Calculated properties

WMoCr [P4/nmm]; HSE12s+SOC; electronic DOS in a window of about ±0.2 eV centered on the Fermi energy: 0.323 states/eV per atom
Hf₂TiS₄Se₂ [#12], two-dimensional crystal, 1L; optPBE-vdW; E_vac − E_CBM: 5.60 eV
famatinite Cu3SbS4 [I-42m], I substituting for S, 1 in 16; HSE06; electronic DOS in a window of about ±0.4 eV centered on the Fermi energy: 0.084 states/eV per atom
BaSrW₂O₈(100) slab [#119], 7.8-Å-thick slab; r²SCAN; E_surf: 0.32 J/m2
MgZr₃Pd₁₂ [#123], neutral vacancy on the palladium sublattice (VPd) (site 2 of 5), supercell size: 32 atoms; PBEsol; electronic DOS in a window of about ±0.4 eV centered on the Fermi energy: 0.397 states/eV per atom
CdSn4Te5 [I4], (100) surface, 9.8 Å film; r²SCAN; E_vac − E_CBM: 3.97 eV
Sr₃PtIn₃Sn₂ [#157]; r²SCAN-L; electronic DOS in a window of about ±0.4 eV centered on the Fermi energy: 0.408 states/eV per atom
Sc₆Sn₂O, (0001) surface slab, ~10 Å thick, indexed on the ordered crystal's axes; HSE06; work function: 3.92 eV
CuCo₃Ni₂S₈ [#160], manganese-for-nickel substitution (MnNi) (4-fold site), 1/4 substitution; PBEsol; a-axis length: 6.568 Å; cell length c: 16.23 Å; ⟨d⟩ from the doped site to its 4 NNs: 2.173 Å; ΔV_atom/V_atom: 0.895 %
FrCdP [#129]; mBEEF (remark: doubtful: it includes the strain energy of another functional's geometry); ΔEf: -0.35 eV per atom
Ca₂PtAu(110) slab [#123], 5.0-Å-thick slab; HSE03 (remark: doubtful); electronic DOS in a window of about ±0.2 eV centered on the Fermi energy: 0.358 states/eV per atom
InGa₃Al₂N₆ [#157]; r²SCAN+rVV10; conduction-band effective mass: 0.22 m₀
ZrGeO4 [I41/a], Mn substituting for Ge, 12.5% Mn; PBEsol; net spin magnetic moment per cell: 3 μB; maximum site-projected spin moment: 2.364 μB
Ti₃Ru [#123], tantalum-for-titanium substitution (TaTi) (14-fold site), 1/24 substitution; HSE06; electronic DOS in a window of about ±0.4 eV centered on the Fermi energy: 0.772 states/eV per atom
Hf₄RhCu [#123], neutral rhodium antisite on the hafnium site (RhHf) (next to 9 Hf and 4 Rh), 24-atom simulation cell, with respect to the elemental phases; PBEsol; defect formation energy: 0.39 eV
Rh₂Ni(010) slab [#59], 9.2-Å-thick slab; HSE06; electronic DOS in a window of about ±0.2 eV centered on the Fermi energy: 0.460 states/eV per atom; electron spin polarization in an energy window around EF: -43.85 %; maximum site-projected spin moment: 1.396 μB